Q: What does PET-OMAD-S (machine-learned potential) give for tetragonal GaPt6Sb (space group P4/mmm)?
A: The stiffness matrix element C44 is 57.34 GPa, the Hill-averaged Poisson ratio is 0.379, the polycrystalline P-wave velocity is 3.911 km s⁻¹, the transverse elastic wave velocity in the polycrystal is 1.728 km s⁻¹ and the elastic-constant Debye temperature TD is 232.8 K.

Q: What does SevenNet-l3i5 (machine-learned potential) give for tetragonal HfBa3O5 (space group I4/mcm)?
A: The stiffness matrix element C44 is 33.36 GPa, the Hill-averaged Poisson ratio is 0.284, the polycrystalline P-wave velocity is 3.877 km s⁻¹, the transverse elastic wave velocity in the polycrystal is 2.129 km s⁻¹ and the elastic-constant Debye temperature TD is 262.6 K.

Q: What does PET-OMat-S (machine-learned potential) give for hexagonal BiGaMn6 (space group P-6m2)?
A: The stiffness matrix element C44 is 39.80 GPa.

Q: What does PET-OMAD-S (machine-learned potential) give for trigonal ordered Cd0.25Zn0.75Se (space group P3m1)?
A: The stiffness matrix element C44 is 19.87 GPa, the Hill-averaged Poisson ratio is 0.323, the polycrystalline P-wave velocity is 4.030 km s⁻¹, the transverse elastic wave velocity in the polycrystal is 2.063 km s⁻¹ and the elastic-constant Debye temperature TD is 239.3 K.

Q: What does PBEsol give for trigonal ordered Cd0.5Zn0.5O (space group P3m1) (remark: doubtful)?
A: The stiffness matrix element C44 is 17.69 GPa, the Hill-averaged Poisson ratio is 0.405, the polycrystalline P-wave velocity is 4.874 km s⁻¹, the transverse elastic wave velocity in the polycrystal is 1.952 km s⁻¹ and the elastic-constant Debye temperature TD is 273.9 K.

Task: estimate the PBE result for cubic ZrN (space group Fm-3m) (keeping the TiN lattice).
Answer: stiffness matrix element C44 136.3 GPa, Hill-averaged Poisson ratio 0.320, polycrystalline P-wave velocity 10.25 km s⁻¹, transverse elastic wave velocity in the polycrystal 5.278 km s⁻¹ and elastic-constant Debye temperature TD 828.3 K
Experiment gives unstrained ZrN (B1, Fm-3m) a Debye temperature of 515 K (calorimetric, computed per mole of metal atoms, not per mole of all atoms, low-temperature specific heat).

Task: estimate the MACE-MPA-0 (machine-learned potential) result for trigonal Zn5CdS3Se3 (space group P3m1).
Answer: stiffness matrix element C44 21.65 GPa

Q: What does GFN1-xTB (tight binding) give for trigonal Sn4Ge7Si (space group P3m1)?
A: The stiffness matrix element C44 is 17.89 GPa, the Hill-averaged Poisson ratio is 0.387, the HV (empirical estimate) is 2.416 GPa, the polycrystalline P-wave velocity is 4.073 km s⁻¹, the transverse elastic wave velocity in the polycrystal is 1.750 km s⁻¹ and the elastic-constant Debye temperature TD is 196.8 K.